Calculated properties

hydrogen-terminated silicon (100)-(2×1) with singly capped dimer atoms and 0.8 × 10¹⁴ cm⁻² of bromine in place of hydrogen, recoil ejection of SiBr from the surface, SiBr recoiling as a unit along the outward normal, bound to the surface by 3 Si–Si bonds, its Si initially 2.08 Å below the uppermost atom, 1.18 nm² supercell at 0 K by r2SCAN+rVV10 on r2SCAN geometries (remark: the same calculation in r2SCAN missed its lab check on differences between elements' cohesive energies) → frozen-atom removal energy (to take neutral SiBr far away with every atom frozen) 6.65 eV
rearranged form of fluorinated monoclinic HfO2(-111), with F, then modified (O replaced by 2 F: 1.5 per nm²), recoil ejection of HfF5 from the surface, outward-normal kick to the whole HfF₅ group incl. shared ligands, 2 Hf-O, 1 Hf-F and 5 F-Hf bonds to the surface, Hf 3.77 Å below the highest atom, 1.31 nm² cell, 0 K by DFT (r2SCAN) (remark: not checked against measurements) → frozen-atom removal energy (to take neutral HfF5 far away with every atom frozen) 15.29 eV
(0001)-oriented 4H-SiC surface bearing one H per top Si atom, recoil ejection of SiH from the surface, kick 25° from the outward normal at a random open azimuth to the group SiH as a whole, which has 3 Si-C bonds to the surface and whose Si lies 1.49 Å below the highest atom, 0.98 nm² cell at 0 K by HSE06 on r2SCAN geometries (remark: not checked against measurements) → frozen-atom removal energy (to take neutral SiH far away with every atom frozen) 10.54 eV
F-modified Ge(100) (12.5 F atoms/nm² added to the clean p(2×2) buckled-dimer surface), recoil ejection of F from the surface, momentum imparted along the outward normal to the topmost atom, F, held to the surface by 1 F-Ge bond, 1.28 nm² surface cell at 0 K by HSE06 on r2SCAN geometries (remark: the same calculation in r2SCAN missed its lab check on differences between elements' cohesive energies) → frozen-atom removal energy (to take neutral F far away with every atom frozen) 4.73 eV
fluorinated Al₂O₃(0001) (α phase) with 5.1 terminal and 5.1 bridging F atoms/nm², recoil ejection of F from the surface, fluorine at a depth of 2.33 Å from the slab's highest atom, attached through 3 F–Al bonds, recoiling perpendicularly outward, 0 K, 1.37 nm² cell by HSE06 on r2SCAN geometries (remark: not checked against measurements) → frozen-atom removal energy (to take neutral F far away with every atom frozen) 7.58 eV
initially bare Al(111), then modified (added Br: 1.2 per nm²), recoil ejection of Br from the surface, kick along the outward normal to the Br atom, which has 1 Br-Al bond to the surface and is outermost, 0.83 nm² cell at 0 K by PBEsol on r2SCAN geometries (remark: the same calculation in r2SCAN missed its lab check on differences between elements' cohesive energies) → frozen-atom removal energy (to take neutral Br far away with every atom frozen) 3.21 eV
(111) surface of copper, initially bare, with 13.7 oxygen atoms added per square nanometer, recoil ejection of O from the surface, primary knock-on atom O in the topmost position, 3 O–Cu bonds to the slab, directed along the normal toward vacuum, 0.66 nm² cell, 0 K by DFT (r2SCAN) (remark: this method missed its lab check on differences between elements' cohesive energies) → frozen-atom removal energy (to take neutral O far away with every atom frozen) 6.58 eV
initially bare α-quartz SiO2(0001), closed by siloxane bridges, then modified (added HF: 7.0 per nm²), recoil ejection of H2O from the surface, kick along the outward normal to the group H2O as a whole, which has no covalent bonds to the surface and whose O lies 0.60 Å below the highest atom, 1.44 nm² cell at 0 K by PBEsol on r2SCAN geometries (remark: not checked against measurements) → frozen-atom removal energy (to take neutral H2O far away with every atom frozen) 0.82 eV
(100)-oriented TiN with 5.6 × 10¹⁴ oxygen atoms/cm² added to its bare surface, recoil ejection of TiO2 from the surface, whole-group outward normal kick of TiO₂ (shared ligands counted), surface bonds 2 Ti-N + 2 O-Ti, Ti depth 1.04 Å below the highest atom, 0.71 nm² cell at 0 K by RPBE on r2SCAN geometries (remark: not checked against measurements) → frozen-atom removal energy (to take neutral TiO2 far away with every atom frozen) 9.87 eV
initially bare MgO(100), then modified (O replaced by 2 F: 11.4 per nm²), recoil ejection of MgF from the surface, kick along the outward normal to the group MgF as a whole with ligands that it shared with its neighbours, which has 4 Mg-F and 1 F-Mg bonds to the surface and whose Mg lies 0.45 Å below the highest atom, 1.41 nm² cell at 0 K by r2SCAN+rVV10 on r2SCAN geometries (remark: not checked against measurements) → frozen-atom removal energy (to take neutral MgF far away with every atom frozen) 10.87 eV
(110) surface of tungsten, initially bare, with 1.2 hydrogen atoms added per square nanometer, recoil ejection of H from the surface, primary knock-on atom H in the topmost position, 3 H–W bonds to the slab, directed along the normal toward vacuum, 0.85 nm² cell, 0 K by DFT (r2SCAN) (remark: this method missed its lab check on differences between elements' cohesive energies) → frozen-atom removal energy (to take neutral H far away with every atom frozen) 3.16 eV
Si₀.₅Ge₀.₅(100) terminated with OH on the Si and H on the Ge of every mixed Si–Ge dimer, in an alternating arrangement along the row, recoil ejection of H from the surface, outward normal impulse on the hydrogen atom, bound to 1 surface germanium atom and recessed 0.64 Å from the highest atom, 1.22 nm² simulation cell at 0 K by RPBE on r2SCAN geometries (remark: not checked against measurements) → frozen-atom removal energy (to take neutral H far away with every atom frozen) 2.95 eV
β-Si₃N₄(0001) slab with 6.0 Si–H groups and 6.0 NH groups per nm², recoil ejection of SiH from the surface, outward momentum normal to the surface imparted to the entire SiH moiety, attached via 3 Si–N bonds with its Si lying 1.16 Å beneath the topmost atom, 1.50 nm² simulation cell, 0 K by HSE06 on r2SCAN geometries (remark: not checked against measurements) → frozen-atom removal energy (to take neutral SiH far away with every atom frozen) 13.46 eV
GaN(0001) covered with ¾ F per top-layer Ga, recoil ejection of F from the surface, momentum imparted along the outward normal to the topmost atom, F, held to the surface by 1 F-Ga bond, 1.05 nm² surface cell at 0 K by DFT (r2SCAN) (remark: not checked against measurements) → frozen-atom removal energy (to take neutral F far away with every atom frozen) 5.55 eV